Simulation summary

| Formula | Space group | System | Functional | Theoretical minimum direct band gap [eV] |
|---|---|---|---|---|
| half-Heusler titanium cobalt antimonide | F-43m | under uniaxial strain of -3% in the [110] direction, other dimensions fixed | DFT (PBEsol) | 1.771 |
| Rb2H2S | C2/c | - | DD-RSH-CAM | 5.832 |
| Cs2Bi2O5 | P1 | - | BEEF-vdW | 1.643 |
| Na2InBiIBr5 | P1 | - | DD-r2SCANH+SOC | 2.111 |